DFT results

With DFT-PBE, we obtain for Sb substituting for Mg in SrMg2As2 in P-3m1 (under -3% of biaxial strain in the (0001) plane (on the ordered crystal's own axes), 1 in 12) a lattice parameter a of 4.311 angstrom, a unit-cell edge length c of 7.732 angstrom, an avg. dopant–NN distance (4 neighbors) of 2.888 angstrom and a relative change in volume per atom of 2.119 %.